Q: What does optB88-vdW//r²SCAN+rVV10 give for the reaction SiH3(NiPr2) → SiH2(NiPr2)* + H* (SiH3(NiPr2) = (diisopropylamino)silane) at a full inhibitor layer of (dimethylamino)trimethylsilane (bound by SiMe3(NMe2) → SiC5H14N* + ½ H2; 2.0 per nm²) on clean (110) facet of W (cell footprint 1.48 nm²) (remark: not checked against measurements; an unconfirmed saddle; the inhibitors move aside, over an unknown barrier)?
A: The transition-state energy (relative to the separated reactants) is -1.49 eV.

Q: What does HSE06-D3(BJ)//r²SCAN+rVV10 give for the reaction N-H* + Ru(tmm)(CO)3 → N-Ru(CO)3(tmm·H)* (Ru(tmm)(CO)3 = tricarbonyl(trimethylenemethane)ruthenium) at a full inhibitor layer of dichlorodimethylsilane (bound by SiMe2Cl2 + H* → SiC2H6Cl* + HCl; 2.6 per nm²), less one molecule per cell, on amorphous Si3N4 with surface densities of 4.3 NH2 and 4.3 NH per nm² (cell footprint 1.16 nm²) (remark: not checked against measurements; from a constrained structure, not a true saddle; its edge-sharing tetrahedra may be unusually reactive; one patch of a glass that a learned potential made; the slab has a lower form; the true top may be higher)?
A: The transition-state energy (relative to the separated reactants) is 0.65 eV, the activation barrier (from the adsorbed state) is 1.27 eV and the shift of the transition-state energy by the inhibitor (inhibited less uninhibited surface, each at its best site) is 0.30 eV.

Task: estimate the optB88-vdW//r²SCAN+rVV10 result for the reaction HfCp(NMe2)3 → C11H22HfN3* + H* (by C-H scission; HfCp(NMe2)3 = (cyclopentadienyl)tris(dimethylamido)hafnium) at a full inhibitor layer of CF3COOH (bound by CF3COOH → C2O2F3* + ½ H2; 6.3 per nm²), less one molecule per cell, on bare Ru(0001) (1.57 nm² cell) (remark: not checked against measurements).
Answer: transition-state energy (relative to the separated reactants) 0.62 eV and shift of the transition-state energy by the inhibitor (inhibited less uninhibited surface, each at its best site) 2.80 eV

Q: What does optB88-vdW//r²SCAN+rVV10 give for the reaction [C2H3O2]* + Hf(NMe2)4 → NMe2* + [C2H3O2]Hf(NMe2)3* (Hf(NMe2)4 = tetrakis(dimethylamido)hafnium) at a full inhibitor layer of acetic acid (bound by AcOH → C2H3O2* + ½ H2; 5.6 per nm²) on bare TiN(100) (1.78 nm² cell) (remark: not checked against measurements; from a constrained structure, not a true saddle)?
A: The transition-state energy (relative to the separated reactants) is 2.68 eV.